DFT results

## Si, N on a lattice site neighboring Se on a lattice site, charge +1, atom: N with 3 Si at 1.83 to 1.84 Å, part of the defect
HSE06 ΔSCF on r2SCAN geometries results
remark: such values missed their lab check; one k-point can split like atoms by about 0.3 eV
ΔE<sub>B</sub>(N 1s) relative to N_Si (q = -1): 0.79 eV

## a-InGaZnO<sub>4</sub> (cooling rate 3 K/ps), Ga atom (bonded to 4 O; 3.25 Å from the defect) at an O vacancy holding one H (charge +1; as H on metal; the missing O was bonded to 1 In and 2 Ga; nearest metals Ga at 1.5 Å, Ga at 2.0 Å, In at 2.5 Å, In at 3.2 Å and Ga at 3.6 Å)
LAK on r2SCAN geometries results
remark: such values missed their lab check; a learned potential made the glass; includes a lasting rearrangement of the glass; the sign means little, as η is near 1
⁷¹Ga quadrupole coupling constant (C_Q): 21.8 MHz

## bare ruthenium(0001), reaction HfCl4 → HfCl3* + Cl* at a full inhibitor layer of trimethoxy(propyl)silane (bound by Si(nPr)(OMe)3 → SiC6H15O3* + ½ H2; 1.9 per nm²), 1.57 nm² surface unit cell, gas-phase pressure of 10 Pa
transition-state theory on optB88-vdW//r2SCAN+rVV10 results
remark: not checked against measurements; from a constrained structure, not a true saddle; the inhibitors move aside, over an unknown barrier; the top may be a constrained point on the way into the layer; with estimated vibrations
Arrhenius parameter E<sub>a</sub> for the rate constant from the adsorbed state at 250 °C: 0.99 eV
log k (base 10, k in s⁻¹) for the surface reaction from the adsorbed state at 250 °C: 4.0
log10 of the back-reaction rate constant in s⁻¹ at 250 °C: -2.1
log10 of the fraction of impinging molecules that react at 250 °C: -4.1

## amorphous HfO2 with 6.7 F per nm², reaction F* + aniline → NHPh* + HF, 1.19 nm² cell
r2SCAN+rVV10 results
remark: this method missed its lab check on barriers; one patch of a glass that a learned potential made; the slab has a lower form
transition-state energy relative to the separated reactants: 0.50 eV

## (101)-oriented α-cristobalite SiO<sub>2</sub> with surface concentrations of 2.4 × 10¹⁴ OSi(CH3)3/cm² and 2.4 × 10¹⁴ OH/cm², F atom (in C2HF3O2; bonded to C; one of 3 alike) of reacted CF3COOH (turned into C3H4F3O2 (with CH3 from the slab, on Si)), at a coverage of 0.61/nm²
r2SCAN ΔSCF on r2SCAN+rVV10 geometries results
remark: not checked against measurements; one of several forms of this termination; other products may be lower
F 1s core-level shift (CLS) from the line of F bound to C in gas-phase CF<sub>3</sub>COOH: -1.55 eV
initial-state part of BE(F 1s) − BE(1s of C-bonded F in CF<sub>3</sub>COOH gas): -0.73 eV
final-state component ΔE<sub>final</sub> of the F 1s shift from F bonded to C in CF<sub>3</sub>COOH gas: -0.82 eV

## step in which adsorbed CH<sub>3</sub>CCH and adsorbed O react to give adsorbed CH<sub>2</sub>CCH and adsorbed OH on Mo(110)
r2SCAN+rVV10//rev-vdW-DF2 results
remark: the same calculation in rev-vdW-DF2 missed its lab check
E<sub>TS</sub> − E<sub>IS</sub>, with the reactants adsorbed separately as the initial state: 1.81 eV

## single chlorine atom adsorbed on the clean α-Al<sub>2</sub>O<sub>3</sub>(1-102) surface, surface coverage 0.82 /nm²
RPBE-D3//r2SCAN+rVV10 results
remark: not checked against measurements
energy of adsorption, negative when adsorption is favorable: -1.47 eV
binding energy relative to ½ Cl<sub>2</sub> (negative = more stable than ½ Cl<sub>2</sub>): -0.17 eV

## amorphous In-Ga-Zn oxide (In:Ga:Zn = 4:2:3), O atom (bonded to 2 In and 2 Zn; 3.98 Å from the defect) at an O vacancy (charge +2; the missing O was bonded to 2 In, 1 Ga and 1 Zn; nearest metals Zn at 2.0 Å, In at 2.2 Å, Ga at 2.3 Å, In at 2.6 Å and Zn at 3.1 Å)
DFT-r2SCAN results
remark: not checked against measurements; a learned potential made the glass; without the cell's charged background, about 0.2 eV higher per unit of positive charge; with the core hole its sign may differ
O 1s binding energy shift without final-state effects, relative to the O average in the defect-free film: -0.08 eV
initial-state ΔBE(O 1s) vs. the same atom without the defect: -0.23 eV